DFT results

Formula	Space group	System	Method	Remark	ε<sub>zz</sub> (z normal to the (001) plane) [%]
Ga<sub>3</sub>NP<sub>2</sub>	I-4m2	under biaxial strain of +1.5% in the (001) plane	GGA-PBEsol	doubtful	-1.471
LaIrSi3	I4mm	+1% biaxial strain in the (001) plane	GGA-PBEsol	-	-0.767
Ga<sub>2</sub>AlNAs<sub>2</sub>	I-4m2	under biaxial strain of +1% in the (001) plane	GGA-PBEsol	-	-1.041
Hf<sub>2</sub>Au	I4/mmm	under biaxial strain of +0.8% in the (001) plane	GGA-PBEsol	-	-1.073